We ran transition-state theory on r2SCAN+rVV10 on the reaction SiH2CH3* → SiH2* + CH3* (decomposition of an adsorbed fragment; the group's CH3 moves to a surface Ge atom that is two bonds from its site, and its Si atom bonds to a surface Ge atom that is two bonds from its site) at the two atoms of one dimer (Ge-SiH2CH3 and Ge-H) on otherwise clean Si(001)-2×1, with its top layer of Ge (2.36 nm² cell) (remark: this method missed its lab check on barriers; a state with two lone dangling bonds may have a lower, spin-polarized form; a structure isn't fully relaxed) and found that its log10 of the rate constant of crossing the barrier in s⁻¹ (400 °C) is -0.3, its log10 of the rate constant of crossing the barrier in s⁻¹ (600 °C) is 2.5, its log10 of the rate constant of crossing the barrier in s⁻¹ (800 °C) is 4.2 and its log10 of the rate constant of crossing the barrier in s⁻¹ (1000 °C) is 5.4. When CH3Cl adsorbed on Si/Ti-terminated Ti5Si3(0001) is calculated with detailed balance with unit sticking on r2SCAN+rVV10//rev-vdW-DF2 (remark: the same calculation in rev-vdW-DF2 missed its lab check on binding energies; run without spin, with rev-vdW-DF2's change with spin added; the program warned about an electronic state; some starts fell apart, so it may be short-lived), the log10 of the desorption rate constant in s⁻¹ (200 °C) is 7.2, the log10 of the desorption rate constant in s⁻¹ (300 °C) is 8.5 and the log10 of the desorption rate constant in s⁻¹ (400 °C) is 9.4.